DFT results

crystal & case & functional & remark & stable charge state at the VBM of amorphous InGaZnO$_{4}$ [e] & stable charge state at the CBM of amorphous InGaZnO$_{4}$ [e] \\
\hline
O-site N near the a-SiO$_{2}$/a-InGaZnO$_{4}$ interface & within non-crystalline SiO$_{2}$, 1.3 Å from interface no. 1 & HISS & one site in one model; shallow levels aren't counted & 1 & -1 \\